Simulation summary

| formula | space group | case | functional | remark | result |
|---|---|---|---|---|---|
| the reaction CH3Cl* → CH3* + Cl* on Al/Sc-terminated Al3Sc(111) | - | - | optB88-vdW//rev-vdW-DF2 | the same calculation in rev-vdW-DF2 missed its lab check | activation barrier relative to the adsorbed reactant 0.52 eV; E$_{TS}$ relative to the gas-phase reactant -0.12 eV |
| LaAg$_{2}$Si$_{2}$ | #139 | cell and coordinates from the r²SCAN meta-GGA | DFT (r2SCAN) | - | G/A (ballistic) across (001) 0.361 ×10¹⁵ S/m²; G/A (ballistic) across (100) 0.355 ×10¹⁵ S/m²; G/A (ballistic) across (110) 0.344 ×10¹⁵ S/m²; G/A (ballistic) across (101) 0.363 ×10¹⁵ S/m²; G/A (ballistic) across (111) 0.354 ×10¹⁵ S/m² |
| β-Si3N4 | P63/m | interstitial Ti, charge 0, spin 1, about Ci symmetry, nucleus: Si with 4 N at 1.72 to 1.75 Å, 2.8 Å from the atom with the most spin, mean of 2 alike | hybrid DFT (HSE06) | this charge is never the stable one | local spin population from Voronoi analysis 0.027 electrons; p contribution to the site's PAW-sphere spin magnetisation 0.004 electrons; d-projected spin magnetization within the atom's PAW sphere 0.005 electrons |
| H-covered Al(110) at a coverage of 4.4 H atoms/nm², starting from the clean surface | - | in-plane supercell area: 0.90 nm2 | rev-vdW-DF2//r2SCAN+rVV10 | a rebuilt layer, which a real surface needn't reach; r2SCAN+rVV10 missed its lab check on level shifts | work function (WF) 4.63 eV; ΔWF vs. unmodified surface 0.38 eV |
| La/Nb co-substituted Pca2₁ ZrO$_{2}$ (La on 3.12% of cation sites, Nb on 3.12% of cation sites) | - | cell and ions relaxed to zero stress, single Zr$_{30}$LaNbO$_{64}$ SQS cell | DFT (r2SCAN) | not checked against measurements | unit-cell parameter a 5.302 Å; lattice constant b 5.089 Å; cell length c 5.115 Å |
| amorphous SiO2 with 4.1 OH per nm² | - | reaction O-H* + Ru(EtCp)(NC4H4) → O-Ru(EtCp)* + pyrrole (Ru(EtCp)(NC4H4) = (ethylcyclopentadienyl)(pyrrolyl)ruthenium) at a full inhibitor layer of bis(dimethylamino)dimethylsilane (bound by SiMe2(NMe2)2 + H* → SiC4H12N* + C2H7N; 2.1 per nm²), 1.45 nm² cell, gas at 10 Pa | transition-state theory on ωB97M-V//r2SCAN+rVV10 | not checked against measurements; no saddle was found; one patch of a glass that a learned potential made; the products lie above the transition state; the slab has a lower form; with estimated vibrations | lg of the reactive collision probability at the surface at 250 °C -12.8 |
| bare TiN(100) surface | - | RuO4 adsorbed on a full inhibitor layer of butylphosphonic acid (bound by BuPO3H2 → PC4H10O3* + ½ H2; 5.6 per nm²), less one molecule per cell,, 1.78 nm² periodic slab model | transition-state theory on optB88-vdW//r2SCAN+rVV10 | not checked against measurements; its electronic state is in doubt; the adsorbed precursor is ionized, so this holds only at about one per cell; with estimated vibrations | k$_{B}$ T² d ln k$_{des}$/dT for molecular desorption at 250 °C 1.25 eV; log10 of the molecular desorption rate constant in s⁻¹ at 150 °C 0.5; log10 of the molecular desorption rate constant in s⁻¹ at 250 °C 3.4; log10 of the molecular desorption rate constant in s⁻¹ at 350 °C 5.3 |
| isolated neutral Ca–Lu diatomic system | - | best candidate found for the electronic ground state | scalar-relativistic r2SCAN | - | energy separation of the two lowest-lying electronic configurations found at an internuclear distance of 0.9 Å 0.66 eV; energy separation of the two lowest-lying electronic configurations found at an internuclear distance of 1 Å 0.89 eV; energy separation of the two lowest-lying electronic configurations found at an internuclear distance of 1.1 Å 0.12 eV; energy separation of the two lowest-lying electronic configurations found at an internuclear distance of 1.2 Å 0.39 eV; energy separation of the two lowest-lying electronic configurations found at an internuclear distance of 1.3 Å 0.09 eV; energy separation of the two lowest-lying electronic configurations found at an internuclear distance of 1.4 Å 0.44 eV |
| CH$_{2}$CN(a) → CHCN(a) + H(a) on the Si-terminated (111) face of NiSi$_{2}$ | - | - | rev-vdW-DF2 | - | stretched C-H bond length in the TS geometry (bond breaking) 1.63 Å; magnitude of the imaginary vibrational wavenumber at the saddle point, slab kept rigid 1153 cm-1; transition-state net Bader charge of the adsorbate -1.35 e; E$_{ZPE}$(TS) − E$_{ZPE}$(IS) -0.18 eV |
| 4H-SiC | - | $\mathrm{O_{i}}$-$\mathrm{P_{Si}}$ complex, 4H polytype, charge 0, spin 1/2, on the hexagonal site of Si, about Cs symmetry, nucleus: C with 1 P at 1.81 Å and 3 Si at 1.90 Å, 1.81 Å from the atom with the most spin, mean of 2 alike | hybrid DFT (HSE06) | this charge is never the stable one | smallest-magnitude principal component of the carbon-13 HFC tensor 53.0 MHz; principal ¹³C hyperfine coupling constant of intermediate magnitude 53.7 MHz; A(¹³C) principal value (largest in magnitude) 63.3 MHz; core contribution to A$_{iso}$(¹³C) -1.43 MHz |
| bare Ru(0001) | - | surface Ru atom (bonded to 9 Ru, and to Hf of the adsorbate; level with the adsorbate-free surface's top heavy atom) beside intact adsorbed HfI4, coverage 0.99 per nm² | PBEsol ΔSCF on r2SCAN+rVV10 geometries | its lab check passed, but had no case like this; partly dissociated, with a bond stretched by over 18% | Ru 3d5/2 binding energy (referenced to the Fermi level, calibrated to one measured line) 279.47 eV; binding energy offset of the ruthenium 3d5/2 photoemission peak from the substrate's own peak -0.52 eV |
| gas-phase reaction AsMe2I → AsMe2 + I | - | - | a collision-limit estimate on ωB97M-V//PBE0-D3(BJ) | not checked against measurements | upper limit of log10 k∞ (k∞ in s⁻¹) at 200 °C -6.6; upper limit of log10 k∞ (k∞ in s⁻¹) at 300 °C -2.6; upper limit of log10 k∞ (k∞ in s⁻¹) at 400 °C 0.1 |
| α-Al$_{2}$O$_{3}$ | - | $\mathrm{V_{O}}$-$\mathrm{N_{O}}$ complex, charge +2, spin 1/2, about C1 symmetry, nucleus: Al with 5 O at 1.86 to 1.97 Å and 1 N at 2.00 Å, 2.0 Å from the atom with the most spin | hybrid DFT (HSE06) | - | ²⁷Al quadrupolar coupling constant -1.71 MHz; asymmetry of the EFG tensor 0.08; local spin population from Voronoi analysis 0.006 electrons; site-projected net spin of s character (PAW sphere) -0.001 electrons; d-projected spin magnetization within the atom's PAW sphere 0.002 electrons |
| AlN (10$\bar{1}$0) surface, otherwise clean | - | reaction In(CH3)3(g) + NH2* → NH(In(CH3)2)* + CH4(g) (exchange with a surface group; the two bonds swap partners) at a surface Al atom, neighbouring N site occupied by H, cell area 1.23 nm² | r2SCAN+rVV10 | the reference surface relaxed to a lower form; the surface rearranged as it relaxed | zero-point correction to E$_{a}$ from the adsorbed state -0.16 eV; ZPE correction to the transition state energy, referenced to the separated reactants -0.09 eV; zero-point vibrational contribution to ΔE$_{ads}$ in the pre-reaction state 0.06 eV |
| surface reaction Hacac(ads) → acac(ads) + H(ads) on Pt(111) | - | Hacac: acetylacetone (enol), acac: acetylacetonate | r2SCAN+rVV10//rev-vdW-DF2 | not checked against measurements | energy change of the surface reaction, each species adsorbed on its own 0.18 eV |
| gaseous nPrCHO | - | name: butanal | ωB97X-D3(BJ) | - | Hirshfeld charge of the CH$_{3}$ group 0.01 e; lowest CH$_{2}$ Hirshfeld group charge 0.02 e; most positive CH$_{2}$ group charge (Hirshfeld) 0.04 e; Hirshfeld charge of the CH group 0.18 e; O partial atomic charge (Hirshfeld) -0.25 e |
| a-In–Ga–Zn–O with cation ratio In:Ga:Zn = 2:3:1 | - | O atom (bonded to 3 Ga; 3.72 Å from the defect) at interstitial H (charge -1; as H on metal; nearest metals Ga at 1.6 Å, In at 2.2 Å, Ga at 3.0 Å, Zn at 3.0 Å and Ga at 3.3 Å) | LAK on r2SCAN geometries | such values missed their lab check; a learned potential made the glass; usually not the lowest form at this charge; includes a lasting rearrangement of the glass | nuclear quadrupole coupling constant C_Q of ¹⁷O 5.04 MHz |
| gaseous SiH(NH2)3 | - | name: triaminosilane | ωB97M-V//ωB97X-D3(BJ) | not checked against measurements | vertical ionisation energy (VIE) 9.36 eV; adiabatic ionization energy 8.75 eV |
| wurtzite ZnO | - | $\mathrm{Pt_{Zn}}$ center, charge +1, spin 1/2, about Cs symmetry, nucleus: O with 3 Zn at 1.93 to 2.03 Å and 1 Pt at 2.03 Å, 2.03 Å from the atom with the most spin, mean of 2 alike | DD-PBE0 on HSE06 geometries | - | isotropic part of the ¹⁷O hyperfine tensor -5.71 MHz; A$_{dip}$(¹⁷O) (A∥ = A$_{iso}$ + 2A_dip) -8.48 MHz; ¹⁷O NQCC -3.84 MHz; local spin population from Voronoi analysis 0.045 electrons |
| lone Cd atom on a substrate-free pristine hexagonal bilayer SiO$_{2}$ membrane | - | - | RPBE on r2SCAN+rVV10 geometries | not checked against measurements | trans-sheet penetration energy barrier measured from the as-landed position 2.34 eV |
| Al_N in the TiN(001)/m-HfO$_{2}$(010)/TiN(001) stack | - | interface 1, 2.4 Å from the electrode's outer plane, site bound to 5 Ti, 9.4×10¹³ /cm² | DFT (r2SCAN) | one site in one model; the defect moves or rebonds away from this site | closest-neighbor bond length of the Al atom, to O 1.84 Å; Q$_{Bader}$(Al) 2.52 e |
| InP(110)-supported Cu_6 cluster (bare support) | - | lowest-energy isomer identified, without surface reaction | rev-vdW-DF2 | the same calculation in r2SCAN+rVV10 missed its lab check; may include a change of the surface itself; an atom lies within the surface; rests on an intact structure that is metastable against reacting with the surface | per-atom energy with the bulk metal as zero 0.73 eV; average energy per atom needed to remove all atoms of the cluster from the surface to vacuum as free atoms 2.87 eV; energy required to break up into separate 4- and 2-atom clusters on the surface -0.02 eV; energy required to break up into separate 3- and 3-atom clusters on the surface 0.58 eV |
| gas-phase dissociative electron attachment e⁻ + MoCl2(NMe2) → MoCl(NMe2) + Cl⁻ | - | - | r2SCAN-D4//ωB97X-D3(BJ) | not checked against measurements | thermodynamic threshold (T = 0 K) 0.78 eV |
| gas-phase reaction Co(MeCp)(chd) + H2 → CoH(chd) + MeCpH | - | chd: 1,3-cyclohexadiene | ωB97M-V//PBE0-D3(BJ) | not checked against measurements; the products need a change of spin; oxidative addition wasn't searched | enthalpy of activation at 298 K (one step, relative to separated reactants) 207.5 kJ mol⁻¹; activation Gibbs energy ΔG‡ at 298 K and 1 bar for a single step, with separated reactants as the zero of energy 243 kJ mol⁻¹; activation Gibbs energy ΔG‡ at 500 K and 1 bar for a single step, with separated reactants as the zero of energy 268 kJ mol⁻¹; activation Gibbs energy ΔG‡ at 700 K and 1 bar for a single step, with separated reactants as the zero of energy 294 kJ mol⁻¹ |